{"formula": "In2GaAl2Sb5", "sg": "Cm", "xc": "PBEsol", "computed band gap [eV]": 0.41}